First-principles data

SiCl3OCH(CH3)2 on Si/Ti-terminated Ti5Si3(0001) by RPBE//rev-vdW-DF2 (remark: the same calculation in rev-vdW-DF2 missed its lab check; its magnetic state may differ from rev-vdW-DF2's; the program warned about an electronic state; some starts fell apart, so it may be short-lived) → binding energy to the surface (negative if bound) -0.79 eV, ΔE_form against gas-phase CH4, H2O, SiH4, HCl and H2 -1.03 eV
CH4 on Al/Ni-terminated NiAl(110) with 5.3 preadsorbed CH3 per nm², A = 0.94 nm² by optB88-vdW//rev-vdW-DF2 (remark: the same calculation in rev-vdW-DF2 missed its lab check on clean surfaces) → binding energy to the surface (negative if bound) -0.22 eV, change in adsorption energy relative to the clean surface (positive = weaker binding) -0.08 eV
H2O2 on β-Si3N4(0001) (6.0 F/nm², 6.0 NH/nm²), molecular adsorption, coverage 0.67 nm⁻² by rev-vdW-DF2//r2SCAN+rVV10 (remark: not checked against measurements) → ΔE_ads (negative means binding) -0.50 eV
AlMe2(OiPr) adsorbed on 4H-SiC(0001), with one OH on each top Si atom, molecular adsorption, coverage 1.02 nm⁻² by HSE06-D3//r2SCAN+rVV10 (remark: not checked against measurements; an idealized termination; counts from the monomer, though the vapour can be largely dimers) → ΔE_ads (negative means binding) -1.46 eV
O-precovered Rh(111) (6.0 O per nm²) with adsorbed O2, A = 1.01 nm² by r2SCAN+rVV10//rev-vdW-DF2 (remark: the same calculation in rev-vdW-DF2 missed its lab check on clean surfaces; the slab's lower magnetic state isn't used) → binding energy to the surface (negative if bound) -1.39 eV
SF6 at the CH3-terminated Si(111) surface, one CH3 per topmost Si, molecular adsorption, coverage 0.87 nm⁻² by ωB97M-V//r2SCAN+rVV10 (remark: not checked against measurements) → ΔE_ads (negative means binding) -0.19 eV
BuOH adsorbed on bare Cu2O(111), coverage 0.81 per nm², intact by RPBE-D3//r2SCAN+rVV10 → ΔE_ads (negative means binding) -1.47 eV
CF2 adsorbed on the clean Co(0001) surface, molecular adsorption, coverage 1.19 nm⁻² by vdW-DF2 (remark: the same calculation in r2SCAN+rVV10 missed its lab check; at best metastable, as a reacted form is lower in r2SCAN+rVV10) → ΔE_ads (negative means binding) -1.75 eV
benzene adsorbed on amorphous HfO2 with 6.7 OH per nm², molecular adsorption, coverage 0.84 nm⁻² by r2SCAN+rVV10 (remark: not checked against measurements; one small patch, and a learned potential made the glass) → ΔE_ads (negative means binding) -0.73 eV
Cl adatom on mixed NH2/NH3-terminated AlN(0001), 3:1 NH2:NH3 on the top Al atoms, surface coverage 1.00 /nm² by rev-vdW-DF2//r2SCAN+rVV10 (remark: not checked against measurements; the slab has an unscreened polarization field) → ΔE_ads (negative means binding) -1.37 eV, E_ads (vs. ½ Cl2) 0.05 eV
CH3CHCH2 adsorbed on Hf/N-terminated HfN(100) by r2SCAN+rVV10//rev-vdW-DF2 (remark: the same calculation in rev-vdW-DF2 missed its lab check; the program warned about an electronic state) → binding energy to the surface (negative if bound) -1.41 eV, ΔE_form (ref. CH4(g) and H2(g)) 1.75 eV
AlI on Al-terminated θ-CuAl2(001) by r2SCAN+rVV10//rev-vdW-DF2 (remark: the same calculation in rev-vdW-DF2 missed its lab check) → binding energy to the surface (negative if bound) -2.22 eV, E_form (ref. Al(s), HI(g), H2(g)) -1.36 eV
atomic Cl adsorbed on Co/Si-terminated CoSi(100) precovered with 15.4 Si per nm², 1.17 nm² cell by r2SCAN+rVV10//rev-vdW-DF2 (remark: the same calculation in rev-vdW-DF2 missed its lab check on clean surfaces; the surface itself rearranges; the layer rearranges into a higher form than its reference, and a lower one may exist; the slab's lower magnetic state isn't used) → binding energy to the surface (negative if bound) -3.70 eV, change in adsorption energy relative to the clean surface (positive = weaker binding) -0.16 eV
OH adsorbed on bare W(110), coverage 0.88 per nm², intact by RPA@PBEsol//r2SCAN+rVV10 (remark: not checked against measurements; the RPA's k-mesh may be too coarse) → ΔE_ads (negative means binding) -3.95 eV
SiCl3OCH(CH2N(CH3)2)(CH3) adsorbed on Ni/Si-terminated NiSi(111) by RPBE//rev-vdW-DF2 (remark: the same calculation in rev-vdW-DF2 missed its lab check) → binding energy to the surface (negative if bound) 0.13 eV, formation energy (against CH4(g), NH3(g), H2O(g), SiH4(g), HCl(g) and H2(g)) 3.13 eV
AlMe2Cl adsorbed on α-cristobalite SiO2(101) with 4.9 F per nm², coverage 0.61 per nm², intact by CCSD(T)-corrected RPA+rSE//r2SCAN+rVV10 (remark: not checked against measurements; counts from the monomer, though the vapour can be largely dimers) → ΔE_ads (negative means binding) -0.54 eV
atomic Cl adsorbed on TiN(111), with a full layer of O in the places of the next N, coverage 1.08 per nm² by RPA@PBEsol//r2SCAN+rVV10 (remark: not checked against measurements; an idealized termination; a bond of the surface opens) → ΔE_ads (negative means binding) -2.85 eV
adsorption of SiCl4 on InP(100)-(2×2) with P–P dimers, each bonded to one H, molecular adsorption, coverage 0.72 nm⁻² by HSE06-D3//r2SCAN+rVV10 (remark: not checked against measurements; at best metastable, as a reacted form is lower in r2SCAN+rVV10) → ΔE_ads (negative means binding) -0.67 eV
iPrOH adsorbed on fluorinated β-Ga2O3(010), with 2.9 terminal F and 8.7 bridging F per nm², molecular adsorption, coverage 0.73 nm⁻² by ωB97M-V//r2SCAN+rVV10 (remark: not checked against measurements; the surface is metastable, as it has a lower form; a bond of the surface opens) → ΔE_ads (negative means binding) -1.95 eV
BH3 adsorbed on Mo(110) by RPBE//rev-vdW-DF2 (remark: the same calculation in rev-vdW-DF2 missed its lab check) → binding energy to the surface (negative if bound) -2.44 eV
adsorbed Al2Cl6 on hydroxylated alpha-Al2O3(0001), 15.3 bridging OH/nm², molecular adsorption, coverage 0.73 nm⁻² by RPBE-D3//r2SCAN+rVV10 (remark: not checked against measurements; partly dissociated, with a bond stretched by over 18%) → ΔE_ads (negative means binding) -2.91 eV
CH3F on Al/Co-terminated CoAl(110) by r2SCAN+rVV10//rev-vdW-DF2 (remark: the same calculation in rev-vdW-DF2 missed its lab check; the slab's lower magnetic state isn't used) → binding energy to the surface (negative if bound) -0.24 eV, formation energy (gas-phase references: CH4, HF, H2) 0.96 eV
SiH3N(C(CH3)(NCH3))(CH3) adsorbed on Si-terminated MnP-type RhSi(011) (axes b < a < c) by RPBE//rev-vdW-DF2 (remark: the same calculation in rev-vdW-DF2 missed its lab check; some starts fell apart, so it may be short-lived) → binding energy to the surface (negative if bound) -0.13 eV, formation energy ΔE_f with respect to gaseous CH4, NH3, SiH4 and H2 5.14 eV
SiH2Cl2 on the (100)-(2×1) face of diamond with one H per dimer atom, molecular adsorption, coverage 0.99 nm⁻² by r2SCAN+rVV10 (remark: not checked against measurements) → ΔE_ads (negative means binding) -0.31 eV
Br2 on (2×1) Si0.5Ge0.5(100) with the dimer dangling bonds saturated by hydrogen, one H per dimer atom, molecular adsorption, coverage 0.82 nm⁻² by HSE06-D3//r2SCAN+rVV10 (remark: not checked against measurements; one random arrangement of the alloy; at best metastable, as a reacted form is lower in r2SCAN+rVV10) → ΔE_ads (negative means binding) -0.47 eV
SiCl3OC(CH3)(CHC(CH3)(O)) adsorption on Co/Si-terminated CoSi2(110) by rev-vdW-DF2 (remark: this method missed its lab check; a lower, chelated state may have been missed) → binding energy to the surface (negative if bound) -1.83 eV, ΔE_form against gas-phase CH4, H2O, SiH4, HCl and H2 0.68 eV
MeOH adsorbed on Ge(100)-(2×1), with one H on each dimer atom, molecular adsorption, coverage 0.78 nm⁻² by ωB97M-V//r2SCAN+rVV10 (remark: not checked against measurements) → ΔE_ads (negative means binding) -0.35 eV
AlH2Cl adsorbed on Al-terminated γ-TiAl(110) by RPBE//rev-vdW-DF2 (remark: the same calculation in rev-vdW-DF2 missed its lab check; a bond is so stretched that an adsorbate may be little more than its pieces) → binding energy to the surface (negative if bound) -1.58 eV, E_form (ref. Al(s), HCl(g), H2(g)) -1.78 eV
adsorbed ZrCl4 on an unsupported MoS2 monolayer, molecular adsorption, coverage 0.72 nm⁻² by HSE06-D3//r2SCAN+rVV10 (remark: not checked against measurements) → ΔE_ads (negative means binding) -0.77 eV
HF adsorbed on Cu(111) by r2SCAN+rVV10//rev-vdW-DF2 (remark: the same calculation in rev-vdW-DF2 missed its lab check) → binding energy to the surface (negative if bound) -0.20 eV
PH3 on Al-terminated RuAl(100) by optB88-vdW//rev-vdW-DF2 (remark: the same calculation in rev-vdW-DF2 missed its lab check) → binding energy to the surface (negative if bound) -0.62 eV
CH3NH2 on Al/Rh-terminated RhAl(110) by RPBE//rev-vdW-DF2 (remark: the same calculation in rev-vdW-DF2 missed its lab check) → binding energy to the surface (negative if bound) -0.49 eV, formation energy (gas-phase references: CH4, NH3, H2) 0.67 eV